| crystal | case | method | remark | result |
|---|---|---|---|---|
| 4H-CSi | complex of a vanadium substitutional on silicon and a native carbon interstitial, 4H polytype, charge +2, spin 1/2, on the quasi-cubic site of Si, about Cs symmetry, nucleus: V with 5 C at 1.78 to 2.13 Å and 3 Si at 2.47 to 2.56 Å, part of the defect and with the most spin | HSE | not checked against measurements | ⁵¹V nuclear quadrupole coupling constant (NQCC) -10.5 MHz; asymmetry parameter η 0.39 |
| hafnon (HfO4Si) | vanadium substitutional on hafnium, charge 0, spin 1/2, about D2d symmetry, nucleus: V with 8 O at 2.05 to 2.17 Å, part of the defect and with the most spin | HSE | not checked against measurements | ⁵¹V nuclear quadrupole coupling constant (NQCC) -12.9 MHz; asymmetry parameter η 0.00 |
| cassiterite (O2Sn) | vanadium substitutional on tin, charge 0, spin 1/2, about D2h symmetry, nucleus: V with 6 O at 1.95 to 1.97 Å, part of the defect and with the most spin | PBEsol on HSE06 geometries | not checked against measurements | ⁵¹V nuclear quadrupole coupling constant (NQCC) -5.72 MHz |